Crystal & Symmetry & System & Method & Computed smallest direct gap [eV] \\
\hline
InGaSe2 & P63mc & - & HSE06@PBE & 1.059 \\
W4S5Se3 & Cm & +1% uniaxial strain along [001] & PBEsol & 1.108 \\
O6 Pb1 Sn2 Zn1 & Cm, monoclinic & - & mBJ & 3.264 \\
Mg1 S2 Se1 Zn2 & Imm2, orthorhombic & - & PBE+SOC & 2.076 \\